DFT results

With rSCAN, we obtain for KLiBe2As2 [P-3m1] a computed energy band gap of 1.59 eV.
Calculations on hexagonal TaAuCu [No. 187] with PBEsol yield a computed energy band gap of 0.00 eV.